First-principles data

- wurtzite AlN (P63mc), Ge on Al's site next to Ti on Al's site, charge -2, atom: N with 3 Al at 1.79 to 1.98 Å and 1 Ti at 1.89 Å, 1.9 Å from the defect: DFT-r2SCAN ground-state Bader charge of N -2.16 e, Bader charge difference Δq of N (defective minus pristine crystal) 0.25 e